{"compound": "amorphous In-Ga-Zn oxide (In:Ga:Zn = 2:1:3)", "system": "Ga atom (neighbours O at 1.83, 1.88 and 1.88 Å; H at 1.58 Å; nearest metal Zn at 2.89 Å; 1.58 Å from the defect) at an O vacancy holding one H (charge +1; as H on metal; the missing O was bonded to 1 In, 2 Ga and 1 Zn; nearest metals Ga at 1.8 Å, Zn at 2.0 Å, Ga at 2.3 Å, In at 2.6 Å and In at 3.3 Å)", "method": "DFT-r2SCAN", "remark": "such values missed their lab check; a learned potential made the glass", "gallium-71 quadrupolar coupling C_Q [MHz]": -13.8, "asymmetry parameter η of the electric field gradient tensor": 0.57}